Calculated properties

β-Si₃N₄ (0001) facet functionalized with NH₂ at 6.0/nm² and NH at 6.0/nm², C atom (in C10H24MoN3; bonded to 3 H and C; one of 6 alike) of the adsorbed product of the step N-H* + Mo(NtBu)2(NMe2)2 → N-Mo(NtBu)2(NMe2)* + HNMe2, coverage 0.67 per nm² by HSE06 ΔSCF on r2SCAN+rVV10 geometries (remark: not checked against measurements; the product may have lower forms) => core-level C 1s binding-energy shift (relative to C bonded to 3 H and C in gaseous Mo(NtBu)2(NMe2)2) -0.73 eV
electron-induced dipolar dissociation of gaseous AlHFCl into H⁻ and AlFCl⁺ by B2GP-PLYP-D3(BJ)//ωB97X-D3(BJ) (remark: not checked against measurements) => thermochemical threshold energy at 0 K 11.20 eV
RuAl [Pm-3m], randomly placed S atoms on Al sites, 6.1 per 100 lattice sites, or 12% of the Al sites, atoms at rest, averaged over directions by r2SCAN + Kubo-Greenwood on PBEsol geometries (remark: not checked against measurements) => residual resistivity 21.9 μΩ cm, residual resistivity per defect concentration 3.6 μΩ cm per % of sites
m-HfO₂, S_O, charge +3, spin 1/2, on the O site with 3 Hf at a mean 2.08 Å, about C1 symmetry, nucleus: O with 1 S at 1.70 Å and 3 Hf at 2.21 to 2.33 Å, 1.7 Å from the atom with the most spin by hybrid DFT (HSE06) (remark: this charge is never the stable one) => principal ¹⁷O hyperfine value (smallest in size) 1.32 MHz, principal ¹⁷O hyperfine value (middle in size) 4.75 MHz, principal ¹⁷O hyperfine value (largest in size) -72.7 MHz, core-polarization part of the isotropic ¹⁷O hyperfine coupling 19.7 MHz
RhAl [Pm3̄m, cubic], free-standing (111) slab, 1.12 nm thick,, 13 atomic layers, both faces Al-terminated, 300 K, current along [10-1], by projection on atomic spheres by DFT (r2SCAN) => share of the ballistic conductance (layer 7 from the top, Al) 1.5 %
Ia-3 In₂O₃ containing 1.9×10²¹ H atoms/cm³ in place of 4.17% of the O atoms, periodic array of neutral dopants, at the undoped r2SCAN lattice, no spin-orbit coupling by TASK on r2SCAN geometries (remark: the same calculation in HSE06 missed its lab check) => theoretical change in the band gap (undoped host with as many electrons in jellium) -0.098 eV, rise of the absorption edge (undoped host with as many electrons in jellium) 1.543 eV, optical effective mass (undoped host with as many electrons in jellium) 0.458 m_e, unscreened plasma energy (undoped host with as many electrons in jellium) 2.40 eV
a-Ga₂O₃, Ga atom (bonded to 5 O; 3.40 Å from the defect) at interstitial H (charge +1; as a hydroxyl; nearest metals Ga at 2.4 Å, Ga at 2.5 Å, Ga at 2.7 Å, Ga at 3.1 Å and Ga at 3.3 Å) by LAK on r2SCAN geometries (remark: such values missed their lab check; a learned potential made the glass; includes a lasting rearrangement of the glass) => quadrupole coupling C_Q of ⁷¹Ga 17.8 MHz
low quartz (SiO₂), Al_Si, in its lowest form at each charge by DFT (r2SCAN) (remark: not checked against measurements) => relaxation volume (charge +1, Fermi level at the valence band top) 9.2 Å³, relaxation volume (charge +1, Fermi level at the conduction band bottom) 24.1 Å³